DFT results

ordered Zr$_4$Mo$_{0.5}$W$_{0.5}$Ge$_3$ (I$\bar{4}$2m, #121) by r²SCAN -> energy of formation -0.74 eV per atom
ordered YTe$_{0.5}$S$_{0.5}$ (R3m, #160), (11$\bar{2}$0) surface plane, 5.9 Å slab by HSE06 (remark: doubtful: it includes the strain energy of another functional's geometry) -> surface energy 0.95 J/m²
ordered Hf$_{0.25}$Zr$_{0.5}$Ti$_{0.25}$N (P$\bar{6}$m2, #187), (11$\bar{2}$0) surface plane, 7.7 Å slab by HISS (remark: doubtful: it includes the strain energy of another functional's geometry) -> surface energy 2.54 J/m²
BaAuAl$_6$ (P4/mmm, #123), neutral Al vacancy (5-fold site), periodic cell with 32 atoms by SCAN+rVV10 -> density of states within about 0.4 eV of the Fermi level 0.276 states/eV per atom